rev-vdW-DF2 predicts that an ordered monolayer of the carboxylic acid C7H5F9O2 (R-COOH → RCOO* + ½ H2, R = 1H,1H,2H,2H-perfluorohexyl) on bare Al(111) surface (3.63 molecules per nm², 1 per cell) (remark: this kind of calculation missed its lab check; such tilts were far too large) has a tilt of the tails from the surface normal of 39 degrees.